{"formula": "S_O substitutional defect near the interface of amorphous HfO2 on 1L WS2", "case": "site in the amorphous HfO2 film, 0.7 Å off interface 1, CN = 2 (Hf)", "xc": "HISS", "remark": "one site in one model; not converged with the cell's size; the same calculation in HSE06 missed its lab check", "Et − EV (+2/0, ML WS2) [eV]": 0.82}
{"formula": "purple gold", "sg": "No. 225", "case": "vacancy-mediated sodium diffusion, substituting for Al, as a complex with a vacant Al site", "xc": "optB86b-vdW on r2SCAN geometries", "remark": "not checked against measurements; activation energies built on it missed their lab check", "migration energy for three-dimensional diffusion [eV]": 0.94, "highest transition-state energy among the impurity hops, referenced to the ground-state impurity–vacancy complex [eV]": 0.09}
{"formula": "Br-covered Si(111) at 11.7 Br atoms/nm², starting from the clean (2×2) reconstruction with adatoms and rest atoms", "case": "reaction HBr(g) → Br(surface) + 1/2 H2(g), lateral cell area of 1.53 nm²", "xc": "r2SCAN+rVV10", "remark": "this method missed its lab check on metals; a rebuilt layer, which a real surface needn't reach; this coverage is unstable against its neighbours, or a lower structure was missed", "coverage-averaged reaction energy, 0 → this coverage [eV]": -1.28}
{"formula": "hydroxylated (101) face of α-cristobalite SiO2 with 4.9 OH nm⁻² present as single silanols", "case": "band of the Si-O stretch of O bonded to Hf and Si (mixed with the Hf-O stretch of O bonded to Hf and Si; one mode per cell) at the reacting site after the step O-HfBr3* + H2S → O-HfBr2(SH)* + HBr (earlier: HfBr4 binds at O-H and loses Br as HBr), lateral cell size 1.6 nm²", "xc": "r2SCAN+rVV10", "remark": "not checked against measurements; the product may have lower forms", "IIR per cell (E ⊥ surface) [km/mol]": 320}
{"formula": "In-Zn-O in the amorphous phase (In:Zn at. ratio 1:1)", "case": "O atom (of a hydroxyl; neighbours Zn at 2.04 Å (which has 4 O), Zn at 2.12 Å (4 O), In at 2.36 Å (5 O); H at 0.974 Å; 0.97 Å from the defect) at interstitial H (charge -1; as a hydroxyl; nearest metals Zn at 2.3 Å, Zn at 2.5 Å, In at 2.8 Å, Zn at 3.3 Å and In at 3.3 Å)", "xc": "r2SCAN ΔSCF", "remark": "a learned potential made the glass; it may ionize in a larger cell; metals trap two of the electrons, and in HSE06 such forms are almost never as stable as charge +1; without the cell's charged background, about 0.2 eV higher per unit of positive charge", "ΔBE(O 1s) relative to the O mean in the defect-free film [eV]": 1.50}
{"formula": "gallium(III) nitride", "case": "Ca(Ga)-Ca(Ga), charge -1, spin 1/2, about Cs symmetry, nucleus: Ga with 4 N at 1.94 to 1.96 Å, 3.36 Å from the atom with the most spin", "xc": "PBEsol on HSE06 geometries", "remark": "the isotropic part lacks core polarization", "A_iso(⁶⁹Ga) [MHz]": -14.1, "anisotropic part (A∥ − a_iso)/2 of the ⁶⁹Ga hyperfine interaction [MHz]": 0.57}
{"formula": "amorphous AlF3", "case": "ligand transfer F* + TiCl4 → Cl* + TiFCl3, which hands Cl to a top Al atom (originally bonded to 5 F), 1.39 nm² cell", "xc": "r2SCAN+rVV10", "remark": "one site of one small amorphous model", "bond distance of the new Cl–Al bond in the final state [Å]": 2.08}
{"formula": "Mn diffusion along the symmetric tilt grain boundary of hcp Ru with boundary plane (11-22) and tilt axis [1-100]", "xc": "DFT (PBEsol)", "remark": "the same calculation in r2SCAN missed its lab check", "energy difference between substitutional Mn and the most stable state of Mn there [eV]": 0.00, "energy of the Mn_Ru–V_Ru pair relative to the most stable Mn state there [eV]": 2.51, "relative energy of the Mn interstitial or interstitialcy, referenced to the most stable Mn state there [eV]": 2.55}